amorphous InGaZnO4 (a-InGaZnO4), O atom (bonded to 3 In and 1 Zn; 2.86 Å from the defect) at interstitial H (charge -1; as a hydroxyl; nearest metals Zn at 2.4 Å, Ga at 2.4 Å, Zn at 2.7 Å, In at 3.1 Å and In at 3.3 Å) / LAK on r2SCAN geometries (remark: such values missed their lab check; a learned potential made the glass; metals trap two of the electrons, and in HSE06 such forms are almost never as stable as charge +1; includes a lasting rearrangement of the glass) / ¹⁷O QCC (C_Q): -1.84 MHz
amorphous phase of In-Ga-Zn-O with 4:1:1 cation stoichiometry, O atom (bonded to 3 In; 3.50 Å from the defect) at an O vacancy (charge 0; the missing O was bonded to 2 In and 1 Ga; nearest metals In at 1.6 Å, In at 1.8 Å, Ga at 2.8 Å, In at 3.2 Å and In at 3.9 Å) / r2SCAN (remark: such values missed their lab check; a learned potential made the glass; includes a lasting rearrangement of the glass) / ¹⁷O QCC (C_Q): 5.60 MHz / quadrupolar asymmetry: 0.48
amorphous phase of In-Ga-Zn-O with 4:2:3 cation stoichiometry, O atom (bonded to 3 In at 2.03 to 2.18 Å), defect-free, quenched sample 6 / r2SCAN (remark: such values missed their lab check; a learned potential made the glass) / ¹⁷O QCC (C_Q): 5.12 MHz / quadrupolar asymmetry: 0.38
amorphous phase of In-Ga-Zn-O with 3:1:1 cation stoichiometry, O atom (bonded to 2 In and 1 Ga at 1.88 to 2.15 Å) (the higher in coupling of 2 such), defect-free, quenched sample 4 / LAK on r2SCAN geometries (remark: such values missed their lab check; a learned potential made the glass) / ¹⁷O QCC (C_Q): 3.13 MHz
amorphous phase of In-Ga-Zn-O with 10:1:1 cation stoichiometry, O atom (bonded to 2 In and 1 Ga at 1.83 to 2.30 Å), defect-free, quenched sample 3 / LAK on r2SCAN geometries (remark: such values missed their lab check; a learned potential made the glass) / ¹⁷O QCC (C_Q): 4.17 MHz
amorphous In-Ga-Zn oxide (In:Ga:Zn = 5:1:6), O atom (bonded to 1 In and 3 Zn; 2.65 Å from the defect) at an O vacancy (charge +2; the missing O was bonded to 1 In and 3 Zn; nearest metals Zn at 1.8 Å, Zn at 2.4 Å, Zn at 2.5 Å, Zn at 2.9 Å and In at 3.2 Å) / LAK on r2SCAN geometries (remark: such values missed their lab check; a learned potential made the glass) / ¹⁷O QCC (C_Q): 0.52 MHz
amorphous oxide of In and Zn in the atomic ratio 1:2, O atom (bonded to 1 In and 3 Zn at 1.95 to 2.22 Å), defect-free, quenched sample 1 / LAK on r2SCAN geometries (remark: such values missed their lab check; a learned potential made the glass) / ¹⁷O QCC (C_Q): 2.03 MHz
amorphous Ga-Zn oxide (Ga:Zn = 1:5), O atom (bonded to 1 Ga and 3 Zn; 3.78 Å from the defect) at interstitial H (charge +1; as a hydroxyl; nearest metals Zn at 2.3 Å, Zn at 2.4 Å, Zn at 2.5 Å, Zn at 2.7 Å and Zn at 3.0 Å) / LAK on r2SCAN geometries (remark: such values missed their lab check; a learned potential made the glass) / ¹⁷O QCC (C_Q): -1.15 MHz
amorphous phase of In-Ga-Zn-O with 5:1:3 cation stoichiometry, O atom (bonded to 1 Ga and 2 Zn; 3.26 Å from the defect) at an O vacancy holding one H (charge +1; as H on metal; the missing O was bonded to 2 In and 2 Zn; nearest metals Zn at 1.7 Å, In at 2.5 Å, In at 2.7 Å, Zn at 2.8 Å and Ga at 3.1 Å) / r2SCAN (remark: such values missed their lab check; a learned potential made the glass; includes a lasting rearrangement of the glass) / ¹⁷O QCC (C_Q): 4.76 MHz / quadrupolar asymmetry: 0.69
amorphous oxide of In and Ga in the atomic ratio 1:5, O atom (bonded to 3 Ga; 3.00 Å from the defect) at an O vacancy holding one H (charge +1; as H on metal; the missing O was bonded to 3 Ga; nearest metals Ga at 2.0 Å, Ga at 2.2 Å, Ga at 2.7 Å, Ga at 3.0 Å and Ga at 3.3 Å) / LAK on r2SCAN geometries (remark: such values missed their lab check; a learned potential made the glass; includes a lasting rearrangement of the glass) / ¹⁷O QCC (C_Q): 5.12 MHz
amorphous oxide of In and Zn in the atomic ratio 5:1, O atom (bonded to 4 In; 3.32 Å from the defect) at an O vacancy (charge +2; the missing O was bonded to 1 In and 2 Zn; nearest metals In at 2.4 Å, Zn at 2.4 Å, Zn at 2.7 Å, In at 3.6 Å and In at 3.7 Å) / LAK on r2SCAN geometries (remark: such values missed their lab check; a learned potential made the glass; the sign means little, as η is near 1) / ¹⁷O QCC (C_Q): 2.12 MHz
amorphous phase of In-Ga-Zn-O with 1:1:4 cation stoichiometry, O atom (of a hydroxyl; neighbours Zn at 2.01 Å (which has 4 O), Zn at 2.12 Å (4 O), In at 2.14 Å (5 O); H at 1.011 Å; 1.01 Å from the defect) at interstitial H (charge +1; as a hydroxyl; nearest metals Zn at 2.3 Å, Zn at 2.4 Å, Zn at 2.4 Å, In at 2.5 Å and Zn at 2.6 Å) / LAK on r2SCAN geometries (remark: such values missed their lab check; a learned potential made the glass; includes a lasting rearrangement of the glass) / ¹⁷O QCC (C_Q): 4.11 MHz / quadrupolar asymmetry: 0.73
amorphous phase of In-Ga-Zn-O with 3:1:2 cation stoichiometry, O atom (bonded to 3 In and 1 Ga; 3.98 Å from the defect) at interstitial H (charge -1; as a hydroxyl; nearest metals Ga at 2.4 Å, In at 2.6 Å, In at 2.7 Å, Zn at 3.3 Å and In at 3.6 Å) / r2SCAN (remark: such values missed their lab check; a learned potential made the glass; it may ionize in a larger cell; metals trap two of the electrons, and in HSE06 such forms are almost never as stable as charge +1) / ¹⁷O QCC (C_Q): 2.59 MHz / quadrupolar asymmetry: 0.57
amorphous Ga-Zn oxide (Ga:Zn = 1:1), O atom (bonded to 2 Ga and 1 Zn; 2.76 Å from the defect) at interstitial H (charge -1; as H on metal; nearest metals Zn at 1.7 Å, Zn at 1.9 Å, Ga at 2.4 Å, Ga at 3.2 Å and Zn at 3.3 Å) / LAK on r2SCAN geometries (remark: such values missed their lab check; a learned potential made the glass; usually not the lowest form at this charge) / ¹⁷O QCC (C_Q): 4.58 MHz
amorphous In-Ga-Zn oxide (In:Ga:Zn = 1:3:6), O atom (bonded to 4 Zn; 3.52 Å from the defect) at interstitial H (charge -1; as a hydroxyl; nearest metals Zn at 2.4 Å, Zn at 2.5 Å, Zn at 2.6 Å, Ga at 2.6 Å and Zn at 3.0 Å) / r2SCAN (remark: such values missed their lab check; a learned potential made the glass; metals trap two of the electrons, and in HSE06 such forms are almost never as stable as charge +1; includes a lasting rearrangement of the glass) / ¹⁷O QCC (C_Q): -2.20 MHz / quadrupolar asymmetry: 0.52
amorphous phase of In-Ga-Zn-O with 1:3:2 cation stoichiometry, O atom (bonded to 2 Ga and 1 Zn; 3.84 Å from the defect) at an O vacancy holding one H (charge -1; as H on metal; the missing O was bonded to 3 Ga; nearest metals Ga at 1.4 Å, In at 2.1 Å, Zn at 2.4 Å, Ga at 3.3 Å and Ga at 3.4 Å) / r2SCAN (remark: such values missed their lab check; a learned potential made the glass; metals trap two of the electrons, and in HSE06 such forms are almost never as stable as charge +1) / ¹⁷O QCC (C_Q): 6.01 MHz / quadrupolar asymmetry: 0.62